Computed values

crystal	symmetry	system	method	remark	result
hafnium nitride (HfN)	#225	one He atom captured by the Hf monovacancy, He coordinated by 6 N, vacancy formation energy included, He referenced to He gas and removed Hf to elemental Hf	RPBE on rescaled r2SCAN geometries	not checked against measurements	energy of solution ΔE_sol (ZPE not included) 2.01 eV; dissolution energy with r2SCAN zero-point correction 2.10 eV
tantalum disilicide (TaSi2)	#180	one S atom captured by the Si monovacancy, 5 Ta and 7 Si around S, counting Si vacancy formation relative to pure Si, S supplied by H2S with loss of H2	RPBE on rescaled r2SCAN geometries	not checked against measurements	energy of solution ΔE_sol (ZPE not included) 1.46 eV; dissolution energy with r2SCAN zero-point correction 1.38 eV
amorphous TiSi2O6	-	one H2O molecule, at one cell's lowest site, centred 2.28 Å from the nearest atom of the undisturbed glass, closest contact H to O 1.63 Å	r2SCAN on r2SCAN+rVV10 geometries	not checked against measurements; a learned potential made the glass; bonds of the glass change	solution energy (relative to the free gas, negative if bound) -1.21 eV
titanium disilicide (TiSi2)	#63	substitutional Mo on the Si site, most favorable crystallographically distinct site	RPBE on r2SCAN geometries	not checked against measurements	Mo impurity formation energy, referenced to bulk Mo and bulk Si 1.24 eV